* gas-phase reaction [TaCl5]2 → 2 TaCl5: a collision-limit estimate on r²SCAN-D4//PBE0-D3(BJ) (remark: not checked against measurements; at the collision or kT/h limit) upper bound on log10(k∞/s⁻¹) at 200 °C 13.0, upper bound on log10(k∞/s⁻¹) at 300 °C 13.1
* gas-phase reaction Si(NMe2)3(hfac) → Si(NMe2)3 + hfac, hfac: hexafluoroacetylacetonato: a collision-limit estimate on PBE0-D3(BJ) (remark: not checked against measurements) upper bound on log10(k∞/s⁻¹) at 200 °C -27.0, upper bound on log10(k∞/s⁻¹) at 300 °C -18.4, upper bound on log10(k∞/s⁻¹) at 400 °C -12.4
* gas-phase reaction ZnCl(OiPr) → ZnCl + OiPr: a collision-limit estimate on ωB97M(2)//PBE0-D3(BJ) (remark: not checked against measurements) upper bound on log10(k∞/s⁻¹) at 200 °C -21.2, upper bound on log10(k∞/s⁻¹) at 300 °C -14.2, upper bound on log10(k∞/s⁻¹) at 400 °C -9.3
* gas-phase reaction TiCp2(OEt)2 → TiCp2(OEt) + OEt: a collision-limit estimate on ωB97M(2)//PBE0-D3(BJ) (remark: not checked against measurements) upper bound on log10(k∞/s⁻¹) at 200 °C -11.7, upper bound on log10(k∞/s⁻¹) at 300 °C -6.0, upper bound on log10(k∞/s⁻¹) at 400 °C -2.0
* gas-phase reaction Bi(CF3)3 → Bi(CF3)2 + CF3: a collision-limit estimate on PBE0-D3(BJ) (remark: not checked against measurements) upper bound on log10(k∞/s⁻¹) at 200 °C -0.9, upper bound on log10(k∞/s⁻¹) at 300 °C 2.7, upper bound on log10(k∞/s⁻¹) at 400 °C 5.2
* gas-phase reaction Hf(NMe2)3(Me-amd) → Hf(NMe2)2(Me-amd) + NMe2, Me-amd: N,N'-dimethylacetamidinato: a collision-limit estimate on ωB97M(2)//PBE0-D3(BJ) (remark: not checked against measurements) upper bound on log10(k∞/s⁻¹) at 200 °C -23.3, upper bound on log10(k∞/s⁻¹) at 300 °C -15.7, upper bound on log10(k∞/s⁻¹) at 400 °C -10.4
* gas-phase reaction SnEtCl3 → SnEtCl2 + Cl: a collision-limit estimate on PBE0-D3(BJ) (remark: not checked against measurements) upper bound on log10(k∞/s⁻¹) at 200 °C -22.7, upper bound on log10(k∞/s⁻¹) at 300 °C -15.7, upper bound on log10(k∞/s⁻¹) at 400 °C -10.9
* gas-phase reaction SiH3(NiPr2) → SiH2(NiPr2) + H: a collision-limit estimate on r²SCAN-D4//PBE0-D3(BJ) (remark: not checked against measurements) upper bound on log10(k∞/s⁻¹) at 200 °C -22.1, upper bound on log10(k∞/s⁻¹) at 300 °C -15.3, upper bound on log10(k∞/s⁻¹) at 400 °C -10.5
* gas-phase reaction AlH2Cl → AlHCl + H: a collision-limit estimate on ωB97M(2)//PBE0-D3(BJ) (remark: not checked against measurements) upper bound on log10(k∞/s⁻¹) at 200 °C -22.1, upper bound on log10(k∞/s⁻¹) at 300 °C -15.3, upper bound on log10(k∞/s⁻¹) at 400 °C -10.5
* the gas-phase reaction Mo(C4H6)(CO)4 → Mo(CO)4 + butadiene, C4H6: butadiene: a collision-limit estimate on CCSD(T)//PBE0-D3(BJ) (remark: not checked against measurements) upper bound on log10(k∞/s⁻¹) at 200 °C -4.2, upper bound on log10(k∞/s⁻¹) at 300 °C -0.1, upper bound on log10(k∞/s⁻¹) at 400 °C 2.9
* gas-phase reaction PH2Et → PH2 + Et: a collision-limit estimate on ωB97M-V//PBE0-D3(BJ) (remark: not checked against measurements) upper bound on log10(k∞/s⁻¹) at 200 °C -13.2, upper bound on log10(k∞/s⁻¹) at 300 °C -7.6, upper bound on log10(k∞/s⁻¹) at 400 °C -3.6
* gas-phase reaction Hf(nBu)(NMe2)3 → Hf(NMe2)3 + nBu: a collision-limit estimate on ωB97M(2)//PBE0-D3(BJ) (remark: not checked against measurements) upper bound on log10(k∞/s⁻¹) at 200 °C -15.3, upper bound on log10(k∞/s⁻¹) at 300 °C -9.0, upper bound on log10(k∞/s⁻¹) at 400 °C -4.7
* gas-phase reaction ZrCl3(OiPr) → ZrCl2(OiPr) + Cl: a collision-limit estimate on PBE0-D3(BJ) (remark: not checked against measurements) upper bound on log10(k∞/s⁻¹) at 200 °C -36.3, upper bound on log10(k∞/s⁻¹) at 300 °C -27.0, upper bound on log10(k∞/s⁻¹) at 400 °C -20.4
* gas-phase reaction TaF5 → TaF4 + F: a collision-limit estimate on ωB97M(2)//PBE0-D3(BJ) (remark: not checked against measurements) upper bound on log10(k∞/s⁻¹) at 200 °C -45.8, upper bound on log10(k∞/s⁻¹) at 300 °C -34.7, upper bound on log10(k∞/s⁻¹) at 400 °C -26.9
* gas-phase reaction Ge(hfac)2 → Ge(hfac) + hfac, hfac: hexafluoroacetylacetonato: a collision-limit estimate on ωB97M(2)//PBE0-D3(BJ) (remark: not checked against measurements) upper bound on log10(k∞/s⁻¹) at 200 °C -15.3, upper bound on log10(k∞/s⁻¹) at 300 °C -9.0, upper bound on log10(k∞/s⁻¹) at 400 °C -4.5
* gas-phase reaction Mo(CO)5(PMe3) → Mo(CO)4(PMe3) + CO: a collision-limit estimate on CCSD(T)//PBE0-D3(BJ) (remark: not checked against measurements) upper bound on log10(k∞/s⁻¹) at 200 °C -0.4, upper bound on log10(k∞/s⁻¹) at 300 °C 2.8, upper bound on log10(k∞/s⁻¹) at 400 °C 5.0
* gas-phase reaction Si(hmds)(OMe)3 → Si(OMe)3 + hmds, hmds: bis(trimethylsilyl)amido: a collision-limit estimate on PBE0-D3(BJ) (remark: not checked against measurements) upper bound on log10(k∞/s⁻¹) at 200 °C -31.7, upper bound on log10(k∞/s⁻¹) at 300 °C -22.4, upper bound on log10(k∞/s⁻¹) at 400 °C -15.8
* the gas-phase reaction CdEt → Cd + Et: a collision-limit estimate on r²SCAN-D4//PBE0-D3(BJ) (remark: not checked against measurements; at the collision or kT/h limit) upper bound on log10(k∞/s⁻¹) at 300 °C 13.1
* gas-phase reaction FeF → Fe + F: a collision-limit estimate on PBE0-D3(BJ) (remark: not checked against measurements; a ground state's spin is unsure) upper bound on log10(k∞/s⁻¹) at 200 °C -36.1, upper bound on log10(k∞/s⁻¹) at 300 °C -27.1, upper bound on log10(k∞/s⁻¹) at 400 °C -20.8
* gas-phase reaction ZnCpCl → ZnCp + Cl: a collision-limit estimate on PBE0-D3(BJ) (remark: not checked against measurements) upper bound on log10(k∞/s⁻¹) at 200 °C -29.5, upper bound on log10(k∞/s⁻¹) at 300 °C -21.4, upper bound on log10(k∞/s⁻¹) at 400 °C -15.7
* gas-phase reaction GeMe3(dmae) → GeMe3 + dmae, dmae: 2-dimethylaminoethoxo: a collision-limit estimate on ωB97M-V//PBE0-D3(BJ) (remark: not checked against measurements) upper bound on log10(k∞/s⁻¹) at 200 °C -22.7, upper bound on log10(k∞/s⁻¹) at 300 °C -15.2, upper bound on log10(k∞/s⁻¹) at 400 °C -9.9
* gas-phase reaction MoMe6 → MoMe5 + Me: a collision-limit estimate on ωB97M-V//PBE0-D3(BJ) (remark: not checked against measurements) upper bound on log10(k∞/s⁻¹) at 200 °C 9.3, upper bound on log10(k∞/s⁻¹) at 300 °C 11.2, upper bound on log10(k∞/s⁻¹) at 400 °C 12.4
* the gas-phase reaction TiF3(OH) → TiF2(OH) + F: a collision-limit estimate on PBE0-D3(BJ) (remark: not checked against measurements) upper bound on log10(k∞/s⁻¹) at 200 °C -42.8, upper bound on log10(k∞/s⁻¹) at 300 °C -32.3, upper bound on log10(k∞/s⁻¹) at 400 °C -25.0
* the gas-phase reaction TaCl2(NH2)3 → TaCl2(NH2)2 + NH2: a collision-limit estimate on ωB97M(2)//PBE0-D3(BJ) (remark: not checked against measurements) upper bound on log10(k∞/s⁻¹) at 200 °C -20.5, upper bound on log10(k∞/s⁻¹) at 300 °C -13.6, upper bound on log10(k∞/s⁻¹) at 400 °C -8.8
* the gas-phase reaction CuCp(N2) → CuCp + N2: a collision-limit estimate on ωB97M(2)//PBE0-D3(BJ) (remark: not checked against measurements) upper bound on log10(k∞/s⁻¹) at 200 °C 2.9, upper bound on log10(k∞/s⁻¹) at 300 °C 5.4, upper bound on log10(k∞/s⁻¹) at 400 °C 7.2
* gas-phase reaction GaCl3(NCMe) → GaCl3 + MeCN, NCMe: acetonitrile: a collision-limit estimate on ωB97M-V//PBE0-D3(BJ) (remark: not checked against measurements) upper bound on log10(k∞/s⁻¹) at 200 °C 7.9, upper bound on log10(k∞/s⁻¹) at 300 °C 9.5, upper bound on log10(k∞/s⁻¹) at 400 °C 10.7
* the gas-phase reaction Ge(iPrCp)2 → Ge(iPrCp) + iPrCp: a collision-limit estimate on ωB97M-V//PBE0-D3(BJ) (remark: not checked against measurements) upper bound on log10(k∞/s⁻¹) at 200 °C -8.1, upper bound on log10(k∞/s⁻¹) at 300 °C -2.9, upper bound on log10(k∞/s⁻¹) at 400 °C 0.7
* gas-phase reaction SnH3(NiPr2) → SnH3 + NiPr2: a collision-limit estimate on r²SCAN-D4//PBE0-D3(BJ) (remark: not checked against measurements) upper bound on log10(k∞/s⁻¹) at 200 °C -4.8, upper bound on log10(k∞/s⁻¹) at 300 °C -0.7, upper bound on log10(k∞/s⁻¹) at 400 °C 2.2
* gas-phase reaction SiCl2(thf) → SiCl2 + THF, thf: tetrahydrofuran: a collision-limit estimate on CCSD(T)//PBE0-D3(BJ) (remark: not checked against measurements) upper bound on log10(k∞/s⁻¹) at 200 °C 10.1, upper bound on log10(k∞/s⁻¹) at 300 °C 11.5, upper bound on log10(k∞/s⁻¹) at 400 °C 12.5
* gas-phase reaction SiCl2(OH)2 → SiCl(OH)2 + Cl: a collision-limit estimate on PBE0-D3(BJ) (remark: not checked against measurements) upper bound on log10(k∞/s⁻¹) at 200 °C -34.2, upper bound on log10(k∞/s⁻¹) at 300 °C -25.2, upper bound on log10(k∞/s⁻¹) at 400 °C -18.9
* the gas-phase reaction GaMe2(SMe) → GaMe2 + SMe: a collision-limit estimate on ωB97M(2)//PBE0-D3(BJ) (remark: not checked against measurements) upper bound on log10(k∞/s⁻¹) at 200 °C -20.5, upper bound on log10(k∞/s⁻¹) at 300 °C -13.7, upper bound on log10(k∞/s⁻¹) at 400 °C -8.9
* gas-phase reaction Ru(CO)4(N2) → Ru(CO)3(N2) + CO: a collision-limit estimate on PBE0-D3(BJ) (remark: not checked against measurements) upper bound on log10(k∞/s⁻¹) at 200 °C 4.9, upper bound on log10(k∞/s⁻¹) at 300 °C 7.2, upper bound on log10(k∞/s⁻¹) at 400 °C 8.9